(0001)-oriented α-Al$_2$O$_3$ with its surface hydroxylated to 15.3 bridging OH per nm², F atom (bonded to Sn; one of 2 alike) of intact adsorbed SnF4, surface coverage 0.73 nm⁻² by PBEsol ΔSCF on r2SCAN+rVV10 geometries (remark: its lab check passed, but had no case like this; at best metastable, as a reacted form is lower; a bond of the surface opens) → fluorine 1s ionisation energy referred to the adsorbate-free surface's vacuum level after calibration against a single measured line 688.19 eV
fluorinated ($\bar{1}$11) facet of m-HfO$_2$ (θ_F = 18.3 nm⁻²), surface F atom (bonded to Hf; 0.5 Å below the adsorbate-free surface's top heavy atom) beside intact adsorbed Mo(CO)6, surface coverage 0.76 nm⁻² by r2SCAN ΔSCF on r2SCAN+rVV10 geometries (remark: its lab check passed, but had no case like this; the surface is metastable, as it has a lower form; a bond of the surface opens) → fluorine 1s ionisation energy referred to the adsorbate-free surface's vacuum level after calibration against a single measured line 691.09 eV
am-SiO$_2$ with a surface F concentration of 4.1 at./nm², surface F atom (bonded to Si; 0.2 Å below the surface's top heavy atom; one of 6 alike) by HSE06 ΔSCF on r2SCAN+rVV10 geometries (remark: its lab check passed, but had no case like this; one small patch, and a learned potential made the glass; the surface is metastable, as it has a lower form) → binding energy E$_b$ of the fluorine 1s level with respect to the vacuum level on a scale anchored to one measured peak 693.18 eV